Calculated properties

## tetragonal La9As5O5 (P4/n), (0 0 1) surface plane
RPBE results
DFT-RPBE adsorption energy E_ads of N: -0.14 eV

## tetragonal Ti2V2Ru (I4/mmm)
OFR2 results
formation energy from the elements: -0.31 eV/atom

## Sr4Ti3O10 (I4/mmm), interstitial As
DFT-r2SCAN results
net spin moment change of the simulation cell after inserting one arsenic atom: 1 μB

## Mg3MoO6 (R3)
G0W0 with the Bethe-Salpeter equation (from r2SCAN) results
remark: estimated for the indirect exciton, with the direct one at 3.32 eV
theoretical optical band gap (G0W0-BSE): 3.14 eV

## monoclinic ordered HgTe0.5S0.5 (Cm)
r2SCAN+rVV10 results
net magnetization: 0.00 μB per atom

## cubic Dy2Rh6B (Fm-3m), (3 1 1) surface plane
DFT-r2SCAN results
workfunction: 3.95 eV

## monoclinic SrZrSi2O7 (P21/c)
DFT-r2SCAN results
volumetric mass density: 3.91 g/cm3
formation energy ΔE_cp relative to the most competing phases: 9 meV/atom
cohesive energy: 6.68 eV/atom

## monoclinic WGa15Ge4Sb8Te4 (Cm)
r2SCAN+rVV10 results
volume per atom: 27.4 Å3/atom

## Sr3ZnSn2 (Pnma)
DFT-r2SCAN results
volume per atom: 33.9 Å3/atom

## rhombohedral AlSiTe (R-3m), (0001) surface plane
HSE06, as a correction to r2SCAN+rVV10 results
E_vac − E_VBM (HSE06): 4.79 eV
EA (HSE06): 3.33 eV

## orthorhombic Ba2BiFeSe5 (Pnma)
r2SCAN+rVV10 results
net magnetization: 0.00 μB per atom

## tetragonal Rb3Nb(O2)4 (I-42m)
r2SCAN+rVV10 results
volumetric mass density: 4.07 g/cm3
formation energy ΔE_cp relative to the most competing phases: 73 meV/atom
cohesive energy: 4.25 eV/atom